{"compound": "(2×1) reconstruction of clean Si(001)", "system": "band of the antisymmetric Si-H stretch of SiH3 bonded to Sn (one mode per cell) at the reacting site after the step SiH4(g) → SiH3* + H* (at the two atoms of one dimer (bare Si and bare Sn)), in-plane cell area of 2.4 nm²", "method": "GGA-PBEsol", "remark": "not checked against measurements; the product may have lower forms", "per-cell infrared absorption intensity for light polarized normal to the surface [km/mol]": 0.1}
{"compound": "In on Mo's site in free-standing monolayer 2H-MoSe2", "method": "rev-vdW-DF2", "remark": "not checked against measurements", "formation energy when neutral (from solid In and bcc Mo) [eV]": 4.38}
{"compound": "the reaction Ni(cyclo[C(CHCH3)CHCHCHCH])(EtCp)* → Ni(EtCp)* + cyclo[C(CHCH3)CHCHCHCH]* on Ni(111)", "method": "RPBE//rev-vdW-DF2", "reaction barrier measured from the adsorbed reactant [eV]": 0.09}
{"compound": "an isolated pair of neutral C and O atoms", "system": "lowest electronic state found, spin-unrestricted", "method": "scalar-relativistic CCSD(T)", "remark": "unlike r2SCAN's", "number of unpaired electrons (nα − nβ) at r = 0.05 Å": 0.00, "number of unpaired electrons (nα − nβ) at r = 0.25 Å": 0.00, "number of unpaired electrons (nα − nβ) at r = 0.3 Å": 0.00}
{"compound": "wurtzite AlN co-doped with Zn (16.7% of cation sites) and Hf (16.7% of cation sites)", "system": "(0001) film, -1% biaxial strain, one Al32Zn8Hf8N48 SQS", "method": "r²SCAN", "remark": "not checked against measurements", "ε⊥^S (static, E ⊥ c)": 9.38, "εzz (static, z ∥ c) at constant strain": 12.48}
{"compound": "interstitial hydrogen in amorphous indium gallium zinc oxide (In:Ga:Zn = 2:1:1)", "system": "independent structural model 1 with 171 atoms", "method": "r²SCAN + transition-state theory", "remark": "a learned potential made the glass; the activation energy is too high, to judge by measurements", "Ea(D) of the defect (q = +1, 100–400 °C) [eV]": 1.03, "common logarithm of the pre-exponential diffusion constant D₀ in cm² s⁻¹, charge state +1, 100 to 400 °C": -1.3}
{"compound": "the reaction SiCl4* → SiCl3* + Cl* on Ir(111)", "method": "optB88-vdW//rev-vdW-DF2", "remark": "the same calculation in rev-vdW-DF2 missed its lab check; the saddle is mainly another motion than the bond's breaking", "reaction barrier measured from the adsorbed reactant [eV]": 0.64, "transition-state energy relative to the gas-phase reactant [eV]": 0.05}
{"compound": "amorphous In-Ga oxide (In:Ga = 1:5)", "system": "O vacancy (charge +1; the missing O was bonded to 3 Ga; nearest metals Ga at 1.5 Å, Ga at 1.9 Å, Ga at 2.1 Å, Ga at 3.2 Å and Ga at 3.5 Å)", "method": "HSE", "remark": "not checked against measurements; a learned potential made the glass", "energy above the average of the two neighbouring charge states (positive values indicate a form that is never stable) [eV]": 1.47}
{"compound": "gaseous zirconium tetrafluoride (ZrF4)", "system": "Zr atom (bonded to 4 F), one molecule in free space", "method": "RPBE ΔSCF on r²SCAN+rVV10 geometries", "remark": "its lab check passed, but lacked some of these elements; its calibration, in a metal, may not carry over; less sure for a transition metal in a compound", "zirconium 3d5/2 ionisation energy referred to the vacuum level and calibrated against one measured line [eV]": 190.27}
{"compound": "Mg-doped wurtzite ZnO with Mg on 50% of cation sites, filling adjacent (0001) planes one after another", "system": "mechanically free, Zn24Mg24O48 cell, homogeneous polarity inversion along the layered hexagonal pathway", "method": "LDA", "remark": "the same calculation in r2SCAN+rVV10 missed its lab check; real films switch at far lower fields", "Ec,int from the path's maximum slope, forward direction [MV/cm]": 9.7, "backward-switching intrinsic Ec, from the steepest gradient of the energy–polarization path [MV/cm]": 9.7}
{"compound": "bare W(110) surface", "system": "tricarbonyl(trimethylenemethane)ruthenium adsorbed on a full inhibitor layer of aniline (bound by aniline → C6H6N* + ½ H2; 2.0 per nm²), A = 1.48 nm² per cell", "method": "optB88-vdW//r²SCAN+rVV10", "remark": "not checked against measurements; the adsorbed molecule has taken so much charge that it has all but reacted", "adsorption energy for molecular (undissociated) adsorption, negative if favourable [eV]": -4.31}
{"compound": "dissociation step *Al(CH3)3 → *Al(CH3)2 + *CH3 on the (321) facet of Mo", "method": "rev-vdW-DF2", "remark": "this method puts whole depositions too far uphill", "energy of reaction with all species adsorbed separately [eV]": -0.74}
{"compound": "monoclinic P21/c Hf0.5Zr0.5O2 with 6.25% cation-site Y doping and 1.56% of O sites vacant for charge compensation", "system": "in-plane lattice fixed to the polar phase's (111) plane at 0% biaxial strain, most stable orientation of this phase, one Hf15Zr15Y2O63 special quasirandom structure", "method": "r²SCAN", "remark": "not checked against measurements; the monoclinic phase is strongly distorted", "calculated energy gap (counting any defect levels) [eV]": 4.37}
{"compound": "aqueous speciation reaction [SnCl2(OH)2(H2O)2] + Cl⁻ + H⁺ = [SnCl3(OH)(H2O)2] + H2O", "method": "PBE0-D3(BJ)/SMD//B3LYP-D4 with no outer waters and a literature proton hydration energy", "remark": "not checked against measurements, and ωB97M-V/SMD's mean absolute error on binding constants is 8.1 log units", "log10 equilibrium constant (25 °C)": 11.5}
{"compound": "amorphous HfO2 with 6.7 OH per nm²", "system": "(cyclopentadienyl)tris(dimethylamido)hafnium adsorbed on a full inhibitor layer of 3-hexyne (bound by hexyne + H* → C6H11*; 2.5 per nm²), 1.19 nm² cell", "method": "optB88-vdW//r²SCAN+rVV10", "remark": "not checked against measurements; one patch of a glass that a learned potential made", "adsorption energy for molecular (undissociated) adsorption, negative if favourable [eV]": -1.02}
{"compound": "decomposition of surface-bound RuO3 to surface-bound RuO2 and O on Ru(0001) with 3.9 coadsorbed C atoms per nm²", "system": "in-plane cell area 1.02 nm²", "method": "RPBE//rev-vdW-DF2", "remark": "the layer rearranges into a higher form than its reference, and a lower one may exist; the search may have missed a lower arrangement of the layer; the top lies below the separated reactants or products", "reverse barrier referenced to the products adsorbed separately [eV]": 0.74}
{"compound": "monoclinic P21/c ZrO2 with 6.25% cation-site La doping and 1.56% of O sites vacant for charge compensation", "system": "in-plane lattice fixed to the polar phase's (111) plane at +1% biaxial strain, most stable orientation of this phase, one Zr30La2O63 special quasirandom structure", "method": "r²SCAN+rVV10", "mean BEC of La [e]": 4.35, "mean BEC of Zr [e]": 5.30, "mean BEC of O [e]": -2.66}
{"compound": "clean, atomically flat CsCl-type OsSi(110) surface", "system": "p(1×1) cell", "method": "r²SCAN + Boltzmann transport", "remark": "this method missed its lab check on pure metals", "drift-momentum loss fraction 1 − p on electron scattering (specular = 0)": 0.554, "resistivity increase due to surface scattering times film thickness, per surface, for thick films, averaged over the direction of current flow [μΩ cm nm]": 17.20, "surface-scattering contribution to the resistivity–thickness product per surface, thick-film limit, current along [001] [μΩ cm nm]": 6.17, "surface-scattering contribution to the resistivity–thickness product per surface, thick-film limit, current along [1-10] [μΩ cm nm]": 28.23, "drift-momentum loss fraction 1 − p on electron scattering, as calculated before relaxation (specular = 0)": 0.586, "resistivity increase due to surface scattering times film thickness, per surface, for thick films with specularity set to zero [μΩ cm nm]": 31.04}
{"compound": "bare CoSi2(111), ending in a Si-Co-Si trilayer", "system": "surface Co atom (bonded to 7 Si, and to Si of the adsorbate; 0.4 Å below the adsorbate-free surface's top heavy atom) beside reacted SiCl4 (split into Cl2Si (on Co) and 2 × Cl (on Co and Si)), coverage 0.91 per nm²", "method": "RPBE ΔSCF on r²SCAN+rVV10 geometries", "remark": "its lab check passed, but had no case like this; other products may be lower", "Co 2p3/2 CLS relative to the substrate component [eV]": 0.38}
{"compound": "AlCl3 adsorbed on Al-terminated Al3Ta(110)", "method": "RPBE//rev-vdW-DF2", "remark": "the same calculation in rev-vdW-DF2 missed its lab check", "chemisorption or physisorption energy (negative if bound) [eV]": -1.45, "formation energy w.r.t. Al(s) + HCl(g) + H2(g) [eV]": -4.34}
{"compound": "gas-phase reaction CoO → Co + O", "method": "a collision-limit estimate on ωB97M(2)//PBE0-D3(BJ) with Lindemann falloff", "remark": "not checked against measurements", "log₁₀ kub (s⁻¹), upper bound at T = 300 °C and p(N2) = 100 Pa": -30.8}
{"compound": "GaP", "space_group": "F-43m", "system": "Al on Ga's site at the antiphase boundary on (110), after sliding sideways from the ideal structure, charge 0, relative to its site in the bulk", "method": "r²SCAN (VASP)", "remark": "not checked against measurements", "site energy at 0.9 Å from the fault center with 3 P and 1 Ga neighbors [eV]": 0.329, "relative energy of the site adjacent to 4 phosphorus atoms at a distance of 2.9 Å from the middle of the fault [eV]": 0.012, "relative energy of the site adjacent to 4 phosphorus atoms at a distance of 4.9 Å from the middle of the fault [eV]": 0.003, "relative energy of the site adjacent to 4 phosphorus atoms at a distance of 6.8 Å from the middle of the fault [eV]": 0.000}
{"compound": "(10-14) CoCl2 surface", "system": "ligand transfer Cl* + Zn(C2H5)2 → C2H5* + ZnCl(C2H5), which hands C2H5 to a top Co atom (originally bonded to 5 Cl), surface area of 1.49 nm² per cell", "method": "r²SCAN+rVV10", "remark": "not checked against measurements; its electronic state is in doubt", "reaction energy at infinite separation of both reactants and products [eV]": 0.81, "reaction energy before product desorption, relative to the separated reactants [eV]": -0.49, "E_des of the gaseous product [eV]": 1.30}
{"compound": "low quartz (silicon(IV) oxide)", "system": "(Cu_i + Al_Si) complex, charge -1, spin 1/2, about C2 symmetry, nucleus: O with 2 Si at 1.59 to 1.65 Å, 3.54 Å from the atom with the most spin, mean of 2 alike", "method": "r²SCAN on HSE06 geometries", "remark": "this charge is never the stable one; in a test radical the isotropic part was over 25% off the all-electron value", "isotropic hyperfine interaction with the oxygen-17 nucleus [MHz]": -11.2, "A_dip(¹⁷O) (A∥ = A_iso + 2A_dip) [MHz]": -1.99}